| Crystal | Space group | Theory | Fermi-level density of states [per eV per atom] |
|---|---|---|---|
| Pt₆MnW | P4/mmm | r2SCAN | 0.51 |
| Ag₃F | P2₁/m | r2SCAN | 0.17 |
| Sc5Hf | C2/m | r2SCAN | 1.28 |
| Ti₅P₃ | Pnma | r2SCAN | 0.56 |
| Zn₅CuPd₆ | Cmmm | r2SCAN | 0.22 |
| TiPt5 | Cmmm | r2SCAN | 0.79 |
| Ag₁₃Mg₃ | P4mm | r2SCAN | 0.25 |
| Rh₃Zr₂Sc | P4/mmm | r2SCAN | 0.81 |